First-principles data

Within r2SCAN meta-GGA, the (010) surface of Tb3InS6 (Pnnm) (ending in Tb over S and S) is found to have an out-of-plane displacement of outer terbium atoms (positive away from the slab centre) of -0.55 Å.